Simulation summary

When an In atom (neighbours O at 2.06, 2.13, 2.17, 2.18, 2.28 and 2.42 Å; nearest metal In at 3.28 Å; 4.45 Å from the defect) at an O vacancy (charge +1; the missing O was bonded to 2 In and 2 Zn; nearest metals In at 1.8 Å, In at 2.1 Å, Zn at 2.2 Å, Zn at 2.3 Å and Ga at 3.4 Å) in reduced-density amorphous InGaZnO4 (ρ = 5.24 g cm⁻³) is calculated with r2SCAN meta-GGA (remark: not checked against measurements; a learned potential made the glass; this method's Ga and In couplings were 30 to 70% too small in two measured radicals; the isotropic part lacks core polarization; this form is never the stable one in HSE06), the isotropic part of the ¹¹⁵In hyperfine tensor is 58.2 MHz, the smallest-magnitude principal value of the ¹¹⁵In hyperfine tensor is 55.5 MHz, the second-strongest principal hyperfine coupling to the indium-115 nucleus is 56.0 MHz and the principal value of A(¹¹⁵In) with the largest magnitude is 63.1 MHz.